Calculated properties

With r²SCAN ΔSCF on r²SCAN+rVV10 geometries, we obtain for a Hf atom (bonded to 4 N, and to 2 N of the surface) of intact adsorbed Hf(NMe2)4 on bare AlN(10-10) (coverage 0.59 per nm²) (remark: its lab check passed, but had no case like this; partly dissociated, with a bond stretched by over 18%; its calibration, in a metal, may not carry over; less sure for a transition metal in a compound) a core-level Hf 4f7/2 binding energy (from the vacuum level of the adsorbate-free surface, calibrated to one measured line) of 21.51 eV.
With r²SCAN ΔSCF on r²SCAN+rVV10 geometries, we obtain for a surface Hf atom (bonded to 3 O and 4 F, and to O of the adsorbate; 2.2 Å below the adsorbate-free surface's top heavy atom) beside intact adsorbed W(CO)6 on fluorinated monoclinic HfO2(-111), with 18.3 F per nm² (coverage 0.76 per nm²) (remark: its lab check passed, but had no case like this; the surface is metastable, as it has a lower form; its calibration, in a metal, may not carry over; a bond of the surface opens; less sure, as electrons probably drifted into a level that the hole pulls down; less sure for a transition metal in a compound) a core-level Hf 4f7/2 binding energy (from the vacuum level of the adsorbate-free surface, calibrated to one measured line) of 24.70 eV.
Calculations on a Hf atom (bonded to 4 N, and to C of the surface) of intact adsorbed Hf(NMe2)4 on bare 4H-SiC(11-20) (coverage 0.93 per nm²) with HSE06 ΔSCF on r²SCAN+rVV10 geometries (remark: its lab check passed, but had no case like this; partly dissociated, with a bond stretched by over 18%; its calibration, in a metal, may not carry over; less sure, as electrons probably drifted into a level that the hole pulls down; less sure for a transition metal in a compound) yield a core-level Hf 4f7/2 binding energy (from the vacuum level of the adsorbate-free surface, calibrated to one measured line) of 22.37 eV.
Calculations on a Hf atom (bonded to 4 O, and to O of the surface) of intact adsorbed Hf(OtBu)4 on Ru(0001), with a quarter layer of O in hcp hollows (2×2) (coverage 0.57 per nm²) with r²SCAN ΔSCF on r²SCAN+rVV10 geometries (remark: its lab check passed, but had no case like this; its calibration, in a metal, may not carry over; a bond of the surface opens; less sure for a transition metal in a compound) yield a core-level Hf 4f7/2 binding energy (from the Fermi level, calibrated to one measured line) of 15.79 eV.
With RPBE ΔSCF on r²SCAN+rVV10 geometries, we obtain for a Hf atom (bonded to 4 I, and to N of the surface) of intact adsorbed HfI4 on structurally distorted (100)-oriented cubic TaN with a bare surface (coverage 0.65 per nm²) (remark: its lab check passed, but had no case like this; the thin slab distorts; the surface is metastable, as it has a lower form; the slab is probably too thin, so it may be 0.4 eV off; its calibration, in a metal, may not carry over; less sure for a transition metal in a compound) a core-level Hf 4f7/2 binding energy (from the Fermi level, calibrated to one measured line) of 15.30 eV.